Simulation summary

Si4CGe3 (No. 115) was studied in r2SCAN, where its lowest zone-center optical phonon frequency (negative if imaginary) equals 91.45 cm-1, its isotropic average of the lattice thermal conductivity tensor at 300 K equals 23.95 W m-1 K-1, its lattice thermal conductivity perpendicular to the c axis at 300 K equals 25.38 W m-1 K-1, its c-axis lattice thermal conductivity at 300 K equals 21.08 W m-1 K-1 and its mean κ_lat of the monoisotopic crystal at T = 300 K equals 26.65 W m-1 K-1.

Within r2SCAN, CdSr2O3 (No. 71) (remark: doubtful) is found to have a m_h* (harmonic average over directions) of 1.162 m_e.